| Compound | Symmetry | System | expt. | Method | Remark | Result |
|---|---|---|---|---|---|---|
| rhombohedral Cu5Rh | #155 | neutral Cu monovacancy (next to 9 Cu and 3 Rh), copper-rich, 24 atoms/cell | - | DFT (LDA) | doubtful: it includes the strain energy of another functional's geometry | formation energy 1.94 eV |
| monoclinic S8V5 | #12 | Br substituting for S (site 2 of 3), substituted fraction x = 1/16 | - | vdW-DF2 | doubtful: the moment doesn't fit the electron count, so bands are partly filled on this k-mesh | computed HOMO-LUMO gap 0.000 eV |
| orthorhombic IrNi5Zn6 | #65 | (010) face, 18.3 Å thick | - | DFT-r2SCAN | - | D(E) averaged from about 0.2 eV below to about 0.2 eV above E_F 0.406 states/eV per atom |
| orthorhombic Ag5Au2Pd | #55 | neutral Au-on-Pd antisite, 32 atoms per supercell | - | DFT-HSE06 | - | D(E) averaged from about 0.4 eV below to about 0.4 eV above E_F 0.248 states/eV per atom |
| corundum-type O3V2 | #167 | (11-20) face, 7.2 Å thick | bulk O3V2 (phase not stated): band gap = 0.6 eV (approximate, insulating phase below about 150 K) | DFT-PBEsol | - | computed energy band gap 0.00 eV |
| tetragonal P3Pd4SbSr2 | #115 | neutral Pd monovacancy (site 3 of 3), 30-atom supercell, elemental reference states | - | DFT-HSE06 | doubtful: it includes the strain energy of another functional's geometry | formation energy 1.14 eV |
| ScAl4N5 | I-4m2 | Sr substituting for Sc, 1 in 5 | - | DFT-PBEsol | - | cell parameter a 3.169 Å; unit cell dimension c 22.64 Å; average distance from the dopant site to its 4 nearest neighbors 2.326 Å; per-atom volume change ΔV/V_0 1.693 % |
| tetragonal CaMnNiP2 | #119 | (100) face, 7.5 Å thick | - | DFT-HSE06 | - | computed energy band gap 0.00 eV |
| trigonal GeIKO6 | #149 | (11-20) face, 5.0 Å thick | - | DFT-r2SCAN | - | valence band maximum below the vacuum level 6.25 eV |
| CHfNbSn | - | thin (10-10)-oriented layer, thickness of about 8 Å, with substitution of the outermost Sn by Pb | - | DFT-HSE06 | - | computed energy band gap 0.00 eV |
| beta-RbCrCl3 | C2/m | (100) surface, 6.0 Å film | - | DFT-HSE06 | not the ground state | maximum site-projected spin moment 3.628 Bohr magnetons |
| monoclinic BC2CsF8 | #11 | (010) face, 7.5 Å thick | - | DFT-HSE06 | - | nearest-neighbor distance averaged over all atoms 1.507 Å; film thickness (nucleus to nucleus) 6.672 Å; minimum interatomic distance 1.348 Å |